{"compound": "LaLu2Y3Bi6", "space_group": "C2/m", "method": "r2SCAN", "volume [Å³ per atom]": 31.9}
{"compound": "AgPdO2", "space_group": "C2/m, monoclinic", "method": "r2SCAN", "calculated band gap [eV]": 0.39}
{"compound": "ZrSnSe2Te2", "space_group": "P3m1", "method": "vdW-DF2", "volume [Å³ per atom]": 33.0}
{"compound": "Ir3Fe", "space_group": "P63/mmc, hexagonal", "method": "r2SCAN", "remark": "not the ground state", "net moment [μB per atom]": 0.83}
{"compound": "HfAuMg2", "space_group": "F-43m", "method": "HSE06", "calculated band gap [eV]": 0.00}
{"compound": "PtBaSb", "space_group": "P-6m2, hexagonal", "method": "MGGAC", "density of states within about 0.2 eV of the Fermi level [states/eV per atom]": 0.549, "mean Fermi velocity [10⁵ m/s]": 5.357}
{"compound": "ordered Ba0.5Ca0.5GeO3", "space_group": "Fm-3m, cubic", "method": "rigid-ion Morse (force field)", "bulk modulus [GPa]": 199}
{"compound": "ZrVSn", "space_group": "P4/nmm", "method": "vdW-DF3-opt2", "density of states within about 0.2 eV of the Fermi level [states/eV per atom]": 0.553}
{"compound": "TlRbO2", "space_group": "R3m, rhombohedral", "method": "r2SCAN", "lowest optical phonon at the zone centre (negative if imaginary) [cm⁻¹]": 66.53, "mean lattice thermal conductivity at 300 K [W/(m K)]": 4.438, "lattice thermal conductivity across the c axis at 300 K [W/(m K)]": 5.143, "lattice thermal conductivity along the c axis at 300 K [W/(m K)]": 3.029, "mean lattice thermal conductivity at 300 K with a single isotope of each element [W/(m K)]": 4.455}
{"compound": "Ca2MgTeS2", "space_group": "C2/c", "method": "PBEsol", "remark": "doubtful: the cell and its end members may not have kept one structure", "energy of mixing from Ca2MgS3 and Ca2MgTe3 in the Immm structure [meV/atom]": 54.54}
{"compound": "ordered CaS0.25Se0.75", "space_group": "P4/mmm, tetragonal", "method": "TM", "volume [Å³ per atom]": 25.0}
{"compound": "Sr2TeBr2", "space_group": "R-3m, rhombohedral", "method": "rev-vdW-DF2", "calculated band gap [eV]": 2.73}
{"compound": "Au2Nb2Sr", "space_group": "I4/mmm, tetragonal", "method": "HSE06", "volume [Å³ per atom]": 22.1}
{"compound": "SnIn", "space_group": "P4/mmm, tetragonal", "system": "under uniaxial strain of +2% in the [100] direction", "method": "SevenNet-0 (machine-learned potential)", "remark": "without LO-TO splitting", "top optical phonon [cm⁻¹]": 49}
{"compound": "Pb4CaS5", "space_group": "Immm, orthorhombic", "method": "r2SCAN+rVV10", "mean electron mass [electron masses]": 0.28}
{"compound": "ScSn2SbS5", "space_group": "R3m, rhombohedral", "method": "r2SCAN+rVV10", "bulk modulus [GPa]": 30}
{"compound": "TaZrN2", "space_group": "P-62m", "method": "r2SCAN", "volume [Å³ per atom]": 11.5}
{"compound": "BaSr2SnO", "space_group": "P4/mmm", "method": "LDA", "volume [Å³ per atom]": 27.2}
{"compound": "SrAl2S4", "space_group": "I422", "system": "-0.8% biaxial strain in the (110) plane", "method": "PBEsol", "remark": "without LO-TO splitting", "top optical phonon [cm⁻¹]": 512}
{"compound": "B19 MoIr", "space_group": "Pmma", "method": "PBEsol", "remark": "without LO-TO splitting", "top optical phonon [cm⁻¹]": 226}
{"compound": "MoBaO4", "space_group": "Cmcm, orthorhombic", "lab value": "MoBaO4 (I41/a): formation enthalpy -373.8 kcal/mol (298 K)", "method": "HSE06", "remark": "doubtful: it includes the strain energy of another functional's geometry", "energy of formation [eV per atom]": -2.54}
{"compound": "AlPt6Sc", "space_group": "P4/mmm, tetragonal", "method": "PBEsol", "elastic constant C33 [GPa]": 336.0, "elastic constant C44 [GPa]": 124.4, "Poisson's ratio (Hill average)": 0.320, "longitudinal speed of sound in a polycrystal [km/s]": 4.644, "transverse speed of sound in a polycrystal [km/s]": 2.391, "elastic Debye temperature [K]": 323.2}
{"compound": "ordered SrS0.5Te0.5", "space_group": "R3m, rhombohedral", "system": "at the lattice parameters of Ba2STe", "method": "HSE06", "calculated smallest direct gap [eV]": 2.438}
{"compound": "CoSi2Al6", "space_group": "P-62m, hexagonal", "method": "LDA", "density of states within about 0.2 eV of the Fermi level [states/eV per atom]": 0.218}